First-principles data

Calculations on C6H14N4 (P21/c, #14) with diffusion Monte Carlo on cohesion (with LDA's fixed nodes) yield a cohesive energy E_coh from diffusion quantum Monte Carlo of 4.27 eV/atom.
Calculations on Ti2Cu2Be15 (R-3m, #166) with r²SCAN yield a net spin moment of 0.00 μ_B/atom.
With r²SCAN, we obtain for SmYS2 (R-3m) (remark: 4f moments left out) a net spin moment of 0.00 μ_B/atom.
Calculations on the (0001) face of RbSrCl3 (R-3, #148) with r²SCAN+rVV10 yield an ionization potential of 6.78 eV.